DFT results

DFT (LDA) gives orthorhombic Mg1 O2 Sn1 (Pmm2) (Pmm2 configuration, 67% heteroatomic pairs) a total energy with respect to the Imma-ordered phase of 14.33 meV/atom. optB86b-vdW gives TiMoN (F222) (remark: doubtful: it includes the strain energy of another functional's geometry) a total energy with respect to the Imma-ordered phase of 8.412 meV/atom.